Computed values

In the lab, CaF2 (Fm-3m) shows an electronic permittivity of 2.06 (fluorite, at optical frequencies). Within HSE06, fluorite calcium difluoride (structure relaxed at the r²SCAN level) (remark: on the structure from r²SCAN) is found to have a high-frequency relative permittivity of 2.11.
As measured, Ti2O3 (R-3c) has a = 5.15 Å (rhombohedral). corundum-type Ti2O3 [R-3c] was studied in PBE, where its a-axis lattice constant equals 5.101 Å and its lattice constant c equals 13.999 Å.
Within vdW-DF3-opt2, orthorhombic perovskite silver metaniobate [#57] is found to have a formation energy of -2.02 eV atom⁻¹.
Within r²SCANh, perovskite terbium scandate is found to have a formation energy of -3.89 eV atom⁻¹.